Computed values

formula	symmetry	system	observed	theory	result
BiInSb2Te6	Imm2, orthorhombic	[001], [010] shear strain component = +1.2%	-	DFT (r2SCAN)	average nearest-neighbour interatomic distance 3.097 Å; shortest bond length from In to its first coordination sphere 3.164 Å; longest In–neighbour distance in the first coordination sphere 3.220 Å
O4Rb3Sb	Imm2, orthorhombic	-	-	DFT (PBEsol)	formation energy -1.55 eV atom⁻¹
Mg2Y3	P4/mmm	-	-	revTPSS	density of states within about 0.2 eV of the Fermi energy 1.331 states/eV per atom
PbS	P63mc	-	PbS (Fm-3m): hole mass 0.1 m_e	r2SCAN+rVV10	harmonic average of the effective mass of holes over crystal directions 0.400 m_0